DFT results

We ran r2SCAN on NbHfS in #129 and found that its E_form is -1.08 eV/atom.

We ran r2SCAN on a RuFe(01-12) slab in #166 and found that its work function φ is 4.92 eV.

When Ru4As3 in Pnma is calculated with r2SCAN, the E_form is -0.15 eV/atom.

We ran r2SCAN on TaInN in #147 and found that its cell volume per atom is 16.2 Å^3/atom.

When Tm4LuOsTe4 in Cm is calculated with r2SCAN+rVV10, the cell volume per atom is 27.8 Å^3/atom.

We ran r2SCAN on an Al5Os8Re2Ta5(101) slab in #139 and found that its surface energy γ is 3.28 J m-2.

We ran r2SCAN on a Sr2O4(010) slab in #8 and found that its surface energy γ is 0.77 J m-2.

We ran r2SCAN+rVV10 on Au6AlP3 in P-3m1 and found that its magnetic moment per atom is 0.00 μB per atom.

We ran HSE06+D3 on VInTe3 in #11 and found that its calculated lowest direct bandgap is 0.96 eV and its calculated density is 6.55 g cm⁻³.

Experiment gives PbCrO4 (P21/c) a formation enthalpy of -930.9 kJ/mol (298.15 K). We ran r2SCAN+rVV10 on crocoite (lead(II) chromate) and found that its E_form is -1.79 eV/atom.

When Ni4Si3 in #220 is calculated with r2SCAN, the calculated band gap E_g is 0.00 eV.

We ran r2SCAN+U+rVV10 on SnCo2NiO6 in #2 and found that its calculated density is 6.18 g cm⁻³, its energy relative to competing phases is 122 meV per atom and its DOS at E_F is 0.09 per eV per atom.

When Ti2Au5As2 in Cmcm is calculated with r2SCAN+rVV10, the cell volume per atom is 17.6 Å^3/atom.

We ran r2SCAN on Sc2SrSiO6 in #2 and found that its calculated density is 3.79 g cm⁻³ and its atomization energy per atom is 6.65 eV/atom.

We ran r2SCAN on BaIrTe3 in P63/mmc and found that its cell volume per atom is 32.3 Å^3/atom.

We ran r2SCAN+DMFT at 600 K with a fixed double counting on TiCuS2 in #156 (double counting: fixed, bands: r2scan, kelvin: 600) and found that its magnetic-ion contribution to the states at the poorer edge of the DMFT gap (0 if there is no gap or a wide band sets it) is 0.00 %.

When Ni4MgS5 in #38 is calculated with r2SCAN+rVV10 (remark: the magnetic order is undecided), the magnetic moment per atom is 0.00 μB per atom.

We ran r2SCAN on VMg in #59 (no spin) and found that its calculated density is 3.26 g cm⁻³, its atomization energy per atom is 2.62 eV/atom and its DOS at E_F is 0.981 per eV per atom.

When FeP3N6 in Pna21 is calculated with r2SCAN+rVV10, the magnetic moment per atom is 0.00 μB per atom.

When MoPO4 in Imma is calculated with r2SCAN+U, the shear modulus G is 53 GPa and the E is 136 GPa.

We ran r2SCAN+U on BaMgVF6 in P2/m and found that its largest local moment is 2.17 Bohr magnetons, its saturation magnetisation μ_0M_s is 0.00 T and its energy of the lowest non-ferromagnetic order relative to the ferromagnetic state is -67 meV per magnetic atom.

When Au2NiAs2 in #123 is calculated with r2SCAN+rVV10, the E_form is 0.07 eV/atom.

We ran r2SCAN on MgLi6I8 in #225 and found that its magnetic moment per atom is 0.00 μB per atom.

We ran r2SCAN+rVV10 on Mo3Bi in I4/mmm and found that its E_form is 0.04 eV/atom.